Computed values

Crystal & Case & Theory & Remark & Energy relative to the polar orthorhombic Pca2_1 film [meV per formula unit] \\
\hline
polar orthorhombic (Pca21) Hf$_{0.5}$Zr$_{0.5}$O$_{2}$ with Sc on 6.25% of the cation sites and compensating vacancies on 1.56% of the O sites & coherent with the (001) plane of the polar phase at +2% biaxial strain, in its own most stable orientation, one SQS supercell (Hf$_{15}$Zr$_{15}$Sc$_{2}$O$_{63}$) & r²SCAN+rVV10 & not checked against measurements & -14.6 \\
polar orthorhombic (Pca21) ZrO$_{2}$ with Al on 6.25% of the cation sites and compensating vacancies on 1.56% of the O sites & coherent with the (001) plane of the polar phase at 0% biaxial strain, in its own most stable orientation, one SQS supercell (Zr$_{30}$Al$_{2}$O$_{63}$) & PBEsol & not checked against measurements & 0.0 \\
ZrO$_{2}$, tetragonal, S.G. P42/nmc & coherent with the (001) plane of the polar phase at +1% biaxial strain, in its own most stable orientation & HSE06 on r²SCAN+rVV10 geometries & the same calculation in r2SCAN+rVV10 missed its lab check & 40.4 \\
polar orthorhombic (Pca21) HfO2 & clamped to the polar phase's (111) plane at +2% biaxial strain, in its own lowest orientation & r²SCAN & not checked against measurements & 0.0 \\